Be2Zn3SSe4 in I-4m2 by DFT-r2SCAN => calculated max. energy gap near E_F 2.542 eV, calculated HOMO-LUMO gap 2.542 eV